Calculated properties

* magnesium adatom on copper (111): r2SCAN+rVV10 adatom–Cu bond length (shortest) at the most stable site 2.54 Å, height above the topmost atom of the clean surface at the most stable adsorption site 2.04 Å, Bader charge at the preferred adsorption site 1.09 e, absolute value of the Hirshfeld-projected spin moment on the adatom, most stable site 0.00 Bohr magnetons, hcp-site energy referenced to the fcc site 0.006 eV